Task: estimate the HSE06 result for In$_2$PTe (space group #164).
Answer: calculated band gap 1.19 eV